{"compound": "HfTa5C4", "space_group": "C2/m, monoclinic", "method": "r2SCAN", "free-carrier plasma energy without interband screening [eV]": 3.21, "minimum Drude plasma frequency over polarization directions [eV]": 2.28, "lowest plasmon energy ħω_pl [eV]": 22.74, "percentage of solar radiation absorbed by an opaque slab [%]": 47, "visible light transmittance of a 10 nm film [%]": 24, "width of the hyperbolic region [eV]": 0.00}
{"compound": "Y5Sb4S", "space_group": "I4/m, tetragonal", "method": "r²SCAN+rVV10", "free-carrier plasma energy without interband screening [eV]": 3.21, "lowest plasmon energy ħω_pl [eV]": 0.89, "transparency bandwidth above the plasmon resonance [eV]": 0.00, "percentage of solar radiation absorbed by an opaque slab [%]": 62, "visible light transmittance of a 10 nm film [%]": 38, "width of the hyperbolic region [eV]": 0.00}
{"compound": "LaY2Ni4Ga2", "space_group": "C2/m", "method": "r2SCAN", "free-carrier plasma energy without interband screening [eV]": 3.26, "minimum Drude plasma frequency over polarization directions [eV]": 2.42, "lowest plasmon energy ħω_pl [eV]": 13.24, "localized surface plasmon resonance quality factor −ε1/ε2 at 633 nm": 0.18, "percentage of solar radiation absorbed by an opaque slab [%]": 40, "visible light transmittance of a 10 nm film [%]": 28}
{"compound": "Pt2B", "space_group": "Fddd", "method": "r2SCAN", "free-carrier plasma energy without interband screening [eV]": 5.66, "localized surface plasmon resonance quality factor −ε1/ε2 at 633 nm": 0.34, "percentage of solar radiation absorbed by an opaque slab [%]": 37, "visible light transmittance of a 10 nm film [%]": 26, "average interband ε₂ between 800 and 2500 nm": 38}
{"compound": "Y4AuO7", "space_group": "C2/m, monoclinic", "method": "r2SCAN", "free-carrier plasma energy without interband screening [eV]": 2.26, "minimum Drude plasma frequency over polarization directions [eV]": 0.01, "lowest plasmon energy ħω_pl [eV]": 1.70, "interband transition threshold [eV]": 2.66, "transparency bandwidth above the plasmon resonance [eV]": 0.96, "percentage of solar radiation absorbed by an opaque slab [%]": 75}
{"compound": "Ti2Nb2C3", "space_group": "C2/m", "method": "r2SCAN", "free-carrier plasma energy without interband screening [eV]": 3.34, "minimum Drude plasma frequency over polarization directions [eV]": 2.82, "lowest plasmon energy ħω_pl [eV]": 22.52, "percentage of solar radiation absorbed by an opaque slab [%]": 46, "visible light transmittance of a 10 nm film [%]": 26, "width of the hyperbolic region [eV]": 0.00}
{"compound": "Zr3Al5", "space_group": "Cmcm, orthorhombic", "method": "r2SCAN", "free-carrier plasma energy without interband screening [eV]": 2.97, "minimum Drude plasma frequency over polarization directions [eV]": 2.66, "lowest plasmon energy ħω_pl [eV]": 16.11, "percentage of solar radiation absorbed by an opaque slab [%]": 46, "visible light transmittance of a 10 nm film [%]": 24, "width of the hyperbolic region [eV]": 0.00}
{"compound": "CoNiB2", "space_group": "Amm2, orthorhombic", "method": "r2SCAN", "free-carrier plasma energy without interband screening [eV]": 3.16, "lowest plasmon energy ħω_pl [eV]": 10.22, "percentage of solar radiation absorbed by an opaque slab [%]": 46, "visible light transmittance of a 10 nm film [%]": 19, "width of the hyperbolic region [eV]": 0.00, "average interband ε₂ between 800 and 2500 nm": 29}
{"compound": "Nb4VW5", "space_group": "P4/mmm, tetragonal", "method": "r2SCAN", "free-carrier plasma energy without interband screening [eV]": 7.61, "minimum Drude plasma frequency over polarization directions [eV]": 6.91, "lowest plasmon energy ħω_pl [eV]": 14.53, "localized surface plasmon resonance quality factor −ε1/ε2 at 633 nm": 0.18, "percentage of solar radiation absorbed by an opaque slab [%]": 33, "visible light transmittance of a 10 nm film [%]": 20}
{"compound": "Mg3Ag3Sn", "space_group": "P6_3/m, hexagonal", "method": "r2SCAN", "free-carrier plasma energy without interband screening [eV]": 5.04, "minimum Drude plasma frequency over polarization directions [eV]": 4.93, "lowest plasmon energy ħω_pl [eV]": 10.45, "localized surface plasmon resonance quality factor −ε1/ε2 at 633 nm": 0.80, "percentage of solar radiation absorbed by an opaque slab [%]": 25, "visible light transmittance of a 10 nm film [%]": 16}
{"compound": "MgCu3", "space_group": "P63/mmc", "method": "r2SCAN", "free-carrier plasma energy without interband screening [eV]": 7.81, "minimum Drude plasma frequency over polarization directions [eV]": 7.32, "lowest plasmon energy ħω_pl [eV]": 11.42, "localized surface plasmon resonance quality factor −ε1/ε2 at 633 nm": 2.6, "percentage of solar radiation absorbed by an opaque slab [%]": 18, "visible light transmittance of a 10 nm film [%]": 39}
{"compound": "Y4Mg3Pd", "space_group": "P4/mmm", "method": "r2SCAN", "free-carrier plasma energy without interband screening [eV]": 3.06, "minimum Drude plasma frequency over polarization directions [eV]": 2.89, "lowest plasmon energy ħω_pl [eV]": 11.33, "localized surface plasmon resonance quality factor −ε1/ε2 at 633 nm": 0.22, "percentage of solar radiation absorbed by an opaque slab [%]": 42, "visible light transmittance of a 10 nm film [%]": 34}
{"compound": "SrPtP", "space_group": "P-6m2, hexagonal", "method": "r2SCAN", "free-carrier plasma energy without interband screening [eV]": 5.11, "minimum Drude plasma frequency over polarization directions [eV]": 1.52, "lowest plasmon energy ħω_pl [eV]": 1.08, "interband transition threshold [eV]": 1.06, "transparency bandwidth above the plasmon resonance [eV]": 0.00, "localized surface plasmon resonance quality factor −ε1/ε2 at 633 nm": 1.0}
{"compound": "Sr3PdP4", "space_group": "Immm, orthorhombic", "method": "r2SCAN", "free-carrier plasma energy without interband screening [eV]": 1.57, "minimum Drude plasma frequency over polarization directions [eV]": 0.83, "lowest plasmon energy ħω_pl [eV]": 13.54, "percentage of solar radiation absorbed by an opaque slab [%]": 67, "visible light transmittance of a 10 nm film [%]": 54, "width of the hyperbolic region [eV]": 0.01}
{"compound": "LaPdZn2In", "space_group": "Imm2, orthorhombic", "method": "r2SCAN", "free-carrier plasma energy without interband screening [eV]": 5.29, "minimum Drude plasma frequency over polarization directions [eV]": 4.49, "lowest plasmon energy ħω_pl [eV]": 11.81, "localized surface plasmon resonance quality factor −ε1/ε2 at 633 nm": 0.32, "percentage of solar radiation absorbed by an opaque slab [%]": 34, "visible light transmittance of a 10 nm film [%]": 31}
{"compound": "Ti2NiSb", "space_group": "P2_1/m, monoclinic", "method": "r2SCAN", "free-carrier plasma energy without interband screening [eV]": 2.51, "minimum Drude plasma frequency over polarization directions [eV]": 1.97, "lowest plasmon energy ħω_pl [eV]": 16.73, "percentage of solar radiation absorbed by an opaque slab [%]": 47, "visible light transmittance of a 10 nm film [%]": 23, "width of the hyperbolic region [eV]": 0.00}
{"compound": "NiRh4ZnAl2", "space_group": "P4/mmm, tetragonal", "method": "r2SCAN", "free-carrier plasma energy without interband screening [eV]": 4.46, "minimum Drude plasma frequency over polarization directions [eV]": 4.41, "lowest plasmon energy ħω_pl [eV]": 19.80, "localized surface plasmon resonance quality factor −ε1/ε2 at 633 nm": 0.09, "percentage of solar radiation absorbed by an opaque slab [%]": 41, "visible light transmittance of a 10 nm film [%]": 20}
{"compound": "La5IrGa2", "space_group": "Pbam, orthorhombic", "method": "r2SCAN", "free-carrier plasma energy without interband screening [eV]": 2.00, "minimum Drude plasma frequency over polarization directions [eV]": 1.91, "lowest plasmon energy ħω_pl [eV]": 12.05, "localized surface plasmon resonance quality factor −ε1/ε2 at 633 nm": 0.20, "percentage of solar radiation absorbed by an opaque slab [%]": 42, "visible light transmittance of a 10 nm film [%]": 28}
{"compound": "CsRh2As2", "space_group": "I4/mmm", "method": "r2SCAN", "free-carrier plasma energy without interband screening [eV]": 3.27, "minimum Drude plasma frequency over polarization directions [eV]": 1.36, "percentage of solar radiation absorbed by an opaque slab [%]": 62, "visible light transmittance of a 10 nm film [%]": 34, "average interband ε₂ between 800 and 2500 nm": 7.8}
{"compound": "LaRh2In", "space_group": "P6_3/mmc, hexagonal", "method": "r2SCAN", "free-carrier plasma energy without interband screening [eV]": 3.47, "minimum Drude plasma frequency over polarization directions [eV]": 3.13, "lowest plasmon energy ħω_pl [eV]": 10.64, "localized surface plasmon resonance quality factor −ε1/ε2 at 633 nm": 0.02, "percentage of solar radiation absorbed by an opaque slab [%]": 41, "visible light transmittance of a 10 nm film [%]": 21}
{"compound": "HfPdAl", "space_group": "Pnma, orthorhombic", "method": "r2SCAN", "free-carrier plasma energy without interband screening [eV]": 3.60, "minimum Drude plasma frequency over polarization directions [eV]": 2.83, "lowest plasmon energy ħω_pl [eV]": 16.00, "localized surface plasmon resonance quality factor −ε1/ε2 at 633 nm": 0.22, "percentage of solar radiation absorbed by an opaque slab [%]": 41, "visible light transmittance of a 10 nm film [%]": 29}
{"compound": "RhPt4", "space_group": "I4/m", "method": "r2SCAN", "free-carrier plasma energy without interband screening [eV]": 7.43, "localized surface plasmon resonance quality factor −ε1/ε2 at 633 nm": 0.96, "percentage of solar radiation absorbed by an opaque slab [%]": 20, "visible light transmittance of a 10 nm film [%]": 15, "width of the hyperbolic region [eV]": 0.00, "average interband ε₂ between 800 and 2500 nm": 60}
{"compound": "scandium monoxide (ScO)", "space_group": "Pmmn, orthorhombic", "method": "r2SCAN", "free-carrier plasma energy without interband screening [eV]": 2.30, "minimum Drude plasma frequency over polarization directions [eV]": 1.54, "lowest plasmon energy ħω_pl [eV]": 9.49, "interband transition threshold [eV]": 0.53, "localized surface plasmon resonance quality factor −ε1/ε2 at 633 nm": 0.08, "percentage of solar radiation absorbed by an opaque slab [%]": 68}
{"compound": "BaAu2Al2", "space_group": "I4/mmm, tetragonal", "method": "r2SCAN", "free-carrier plasma energy without interband screening [eV]": 5.45, "minimum Drude plasma frequency over polarization directions [eV]": 4.79, "lowest plasmon energy ħω_pl [eV]": 9.36, "localized surface plasmon resonance quality factor −ε1/ε2 at 633 nm": 0.87, "percentage of solar radiation absorbed by an opaque slab [%]": 30, "visible light transmittance of a 10 nm film [%]": 37}
{"compound": "Lu3Tl5", "space_group": "Cmcm, orthorhombic", "method": "r2SCAN", "free-carrier plasma energy without interband screening [eV]": 3.82, "minimum Drude plasma frequency over polarization directions [eV]": 3.66, "lowest plasmon energy ħω_pl [eV]": 11.34, "localized surface plasmon resonance quality factor −ε1/ε2 at 633 nm": 0.46, "percentage of solar radiation absorbed by an opaque slab [%]": 33, "visible light transmittance of a 10 nm film [%]": 21}
{"compound": "MgZr4C3", "space_group": "R-3m", "method": "r2SCAN", "free-carrier plasma energy without interband screening [eV]": 2.67, "minimum Drude plasma frequency over polarization directions [eV]": 2.15, "lowest plasmon energy ħω_pl [eV]": 16.10, "percentage of solar radiation absorbed by an opaque slab [%]": 48, "visible light transmittance of a 10 nm film [%]": 26, "width of the hyperbolic region [eV]": 0.00}
{"compound": "LaMgIn6", "space_group": "P4/mmm, tetragonal", "method": "r2SCAN", "free-carrier plasma energy without interband screening [eV]": 5.90, "lowest plasmon energy ħω_pl [eV]": 11.49, "localized surface plasmon resonance quality factor −ε1/ε2 at 633 nm": 1.4, "percentage of solar radiation absorbed by an opaque slab [%]": 20, "visible light transmittance of a 10 nm film [%]": 20, "width of the hyperbolic region [eV]": 0.00}
{"compound": "NiAuSn", "space_group": "Pnma, orthorhombic", "method": "r2SCAN", "free-carrier plasma energy without interband screening [eV]": 4.92, "minimum Drude plasma frequency over polarization directions [eV]": 4.13, "lowest plasmon energy ħω_pl [eV]": 13.27, "localized surface plasmon resonance quality factor −ε1/ε2 at 633 nm": 0.19, "percentage of solar radiation absorbed by an opaque slab [%]": 38, "visible light transmittance of a 10 nm film [%]": 26}
{"compound": "Sr2FeGeO6", "space_group": "Fm-3m, cubic", "method": "r²SCAN+U", "free-carrier plasma energy without interband screening [eV]": 1.96, "percentage of solar radiation absorbed by an opaque slab [%]": 72, "visible light transmittance of a 10 nm film [%]": 81, "average interband ε₂ between 800 and 2500 nm": 9.7}
{"compound": "Ni4ZnSn", "space_group": "C2/m", "method": "r2SCAN", "free-carrier plasma energy without interband screening [eV]": 5.25, "minimum Drude plasma frequency over polarization directions [eV]": 4.66, "lowest plasmon energy ħω_pl [eV]": 16.44, "localized surface plasmon resonance quality factor −ε1/ε2 at 633 nm": 0.50, "percentage of solar radiation absorbed by an opaque slab [%]": 38, "visible light transmittance of a 10 nm film [%]": 38}
{"compound": "W2OsB2", "space_group": "Pnnm, orthorhombic", "method": "r2SCAN", "free-carrier plasma energy without interband screening [eV]": 3.75, "minimum Drude plasma frequency over polarization directions [eV]": 3.16, "localized surface plasmon resonance quality factor −ε1/ε2 at 633 nm": 0.03, "percentage of solar radiation absorbed by an opaque slab [%]": 37, "visible light transmittance of a 10 nm film [%]": 17, "width of the hyperbolic region [eV]": 0.00}
{"compound": "CaLaRh2Ga4", "space_group": "Amm2, orthorhombic", "method": "r2SCAN", "free-carrier plasma energy without interband screening [eV]": 4.12, "minimum Drude plasma frequency over polarization directions [eV]": 3.78, "lowest plasmon energy ħω_pl [eV]": 13.74, "localized surface plasmon resonance quality factor −ε1/ε2 at 633 nm": 0.16, "percentage of solar radiation absorbed by an opaque slab [%]": 41, "visible light transmittance of a 10 nm film [%]": 31}